{"compound": "Zr5Sb3P", "space_group": "P63/mcm", "system": "neutral Sb-on-Zr antisite (17-fold site), 36-atom cell", "method": "DFT (LDA)", "density of states N(E) averaged over approximately EF ± 0.4 eV [states/eV per atom]": 0.569}
{"compound": "tetragonal Sr₂RuPt₃Ge₄", "space_group": "P4̄m2", "system": "Ag_{Pt} defect (4-fold site), site fraction 1/9", "method": "DFT (r2SCAN)", "density of states N(E) averaged over approximately EF ± 0.4 eV [states/eV per atom]": 0.424}
{"compound": "tetragonal Y₈Ge₅Sn", "space_group": "I4̄", "system": "Al_{Ge} defect (site 1 of 2), x_Al = 5%", "method": "DFT (PBEsol)", "density of states N(E) averaged over approximately EF ± 0.4 eV [states/eV per atom]": 0.414}
{"compound": "tetragonal Ag₃Sn", "space_group": "I4/mmm", "system": "neutral V_{Sn} defect, 32-atom simulation cell", "method": "DFT (PBEsol)", "density of states N(E) averaged over approximately EF ± 0.4 eV [states/eV per atom]": 0.265}
{"compound": "Pt5Se8Te2", "space_group": "P-1", "system": "Sb substituting for Se (site 1 of 4), 1 in 16", "method": "rVV10", "density of states N(E) averaged over approximately EF ± 0.4 eV [states/eV per atom]": 0.311}
{"compound": "CaIr2Al9", "space_group": "P6/mmm", "system": "Cu substituting for Ir, 25% Cu", "method": "r2SCAN+D3(BJ)-ATM", "density of states N(E) averaged over approximately EF ± 0.4 eV [states/eV per atom]": 0.242}
{"compound": "tetragonal Ca₂Pt₇CuP₃", "space_group": "I4̄m2", "system": "neutral V_{Pt} defect (site 2 of 4), 26-atom simulation cell", "method": "DFT (r2SCAN)", "density of states N(E) averaged over approximately EF ± 0.4 eV [states/eV per atom]": 0.427}
{"compound": "triclinic Y₂Nb₂C₃", "space_group": "P1̄", "method": "BEEF-vdW", "density of states N(E) averaged over approximately EF ± 0.4 eV [states/eV per atom]": 0.472}
{"compound": "rock-salt YP", "space_group": "Fm-3m", "system": "S substituting for P, 1 in 16", "method": "MS-PBEl", "density of states N(E) averaged over approximately EF ± 0.4 eV [states/eV per atom]": 0.111}
{"compound": "tetragonal MgTi₂CrIr₂Al₂", "space_group": "P4̄m2", "method": "DFT (LDA)", "density of states N(E) averaged over approximately EF ± 0.4 eV [states/eV per atom]": 0.502, "max. atomic spin moment ms [μB]": 1.137}
{"compound": "C15 ZrCo2", "space_group": "Fd-3m", "system": "Y substituting for Zr, 1 in 8", "method": "DFT (PBEsol)", "density of states N(E) averaged over approximately EF ± 0.4 eV [states/eV per atom]": 1.248}
{"compound": "rhombohedral Sc₄Pd₂AgIn", "space_group": "R3̄m", "system": "neutral Sc_{In} defect, 32-atom simulation cell", "method": "DFT (r2SCAN)", "remark": "doubtful: the average over energy may be far from the value at the Fermi level itself, and can even change the other way", "density of states N(E) averaged over approximately EF ± 0.4 eV [states/eV per atom]": 0.797}
{"compound": "Au5Ag2Zn5", "space_group": "C2/m", "system": "neutral Au vacancy (next to 2 Ag, 3 Au and 7 Zn), 36-atom cell", "method": "DFT (r2SCAN)", "density of states N(E) averaged over approximately EF ± 0.4 eV [states/eV per atom]": 0.273}
{"compound": "trigonal HfZr₃Sb₂As₂", "space_group": "P3m1", "system": "neutral V_{Zr} defect (site 3 of 3), 32-atom simulation cell", "method": "DFT (r2SCAN)", "density of states N(E) averaged over approximately EF ± 0.4 eV [states/eV per atom]": 0.417}
{"compound": "orthorhombic Si₃C", "space_group": "Cmcm", "system": "neutral V_{C} defect, 32-atom simulation cell", "method": "DFT (LDA)", "density of states N(E) averaged over approximately EF ± 0.4 eV [states/eV per atom]": 0.150}
{"compound": "monoclinic HfTi₃Ni₃Si₅", "space_group": "Pm", "system": "neutral Si_{Ti} defect (next to 3 Ni, 7 Si and 2 Ti), 24-atom simulation cell", "method": "r2SCAN+SOC", "remark": "doubtful: a label or description may not fit the structure that was computed", "density of states N(E) averaged over approximately EF ± 0.4 eV [states/eV per atom]": 0.540}
{"compound": "rhombohedral Hf₃Ti₄CN₆", "space_group": "R3m", "system": "Sn_{Ti} defect (site 3 of 4), x_Sn = 25%", "method": "HSE03", "density of states N(E) averaged over approximately EF ± 0.4 eV [states/eV per atom]": 0.215}
{"compound": "cubic Ti₆Rh₇Al₁₆", "space_group": "Fm3̄m", "method": "rSCAN", "density of states N(E) averaged over approximately EF ± 0.4 eV [states/eV per atom]": 0.533}
{"compound": "tetragonal TiNiAg", "space_group": "I4mm", "system": "Au_{Ni} defect, site fraction 1/9", "method": "r2SCAN+rVV10", "density of states N(E) averaged over approximately EF ± 0.4 eV [states/eV per atom]": 0.463}
{"compound": "cubic Fe₁₃Ge₃", "space_group": "Pm3̄m", "method": "DFT (PBEsol)", "density of states N(E) averaged over approximately EF ± 0.4 eV [states/eV per atom]": 0.976, "spin polarization near the Fermi level [%]": -1.19, "max. atomic spin moment ms [μB]": 2.478}
{"compound": "tetragonal Co₂NiAg", "space_group": "I4/mmm", "system": "Au_{Co} defect, site fraction 1/18", "method": "TM", "density of states N(E) averaged over approximately EF ± 0.4 eV [states/eV per atom]": 1.044, "spin polarization near the Fermi level [%]": -70.50, "total spin magnetic moment of the cell [μB]": 35.1, "max. atomic spin moment ms [μB]": 1.825}
{"compound": "hexagonal Ti₃Ni₂Au₃", "space_group": "P6̄2m", "system": "Ta_{Ti} defect, site fraction 1/9", "method": "DFT (r2SCAN)", "remark": "doubtful: the average over energy may be far from the value at the Fermi level itself, and can even change the other way", "density of states N(E) averaged over approximately EF ± 0.4 eV [states/eV per atom]": 0.787}
{"compound": "hexagonal YZnSn", "space_group": "P6₃/mmc", "system": "Bi_{Sn} defect, site fraction 1/12", "method": "DFT (PBEsol)", "density of states N(E) averaged over approximately EF ± 0.4 eV [states/eV per atom]": 0.240}
{"compound": "orthorhombic RuNi₃Al₄", "space_group": "Cmmm", "system": "Ir_{Ru} defect, site fraction 1/4", "method": "optPBE-vdW", "density of states N(E) averaged over approximately EF ± 0.4 eV [states/eV per atom]": 0.467}